Calculated properties

## InAlAsSb (Pmn21), neutral As-on-Al antisite, 32-atom cell, from the pure elements
DFT (PBEsol) results
formation enthalpy: 1.58 eV

## Li2CaMgBr6 (R3)
MS2 results
remark: doubtful: it includes the strain energy of another functional's geometry
enthalpy of formation: -1.83 eV per atom

## monoclinic Ag₂HgGeS₂Se₂ (C2)
hybrid DFT (HSE06) results
a-axis length: 13.27 Å
lattice parameter b: 5.755 Å
cell parameter along the c axis: 5.770 Å

## KCrSeTe (R3m), neutral K vacancy, 28-atom cell
DFT (r2SCAN) results
mean radial shift ⟨Δr⟩ of the defect's first neighbours (negative if inward): -0.009 Å
largest displacement of a host atom: 0.125 Å